{"formula": "α-cristobalite SiO2(101) with 4.9 single silanols per nm²", "case": "band of the Hf-O stretch of O bonded to C and Hf (mixed with the skeletal bend at O bonded to C and Hf; rock of CH3 bonded to C; the higher in wavenumber of 2 such; one mode per cell) at the reacting site after the step O-H* + Hf(OEt)4 → O-Hf(OEt)3* + EtOH, 1.6 nm² cell", "xc": "PBEsol", "remark": "such values missed their lab check in r2SCAN+rVV10; the product may have lower forms", "band position (harmonic approximation) [cm-1]": 530}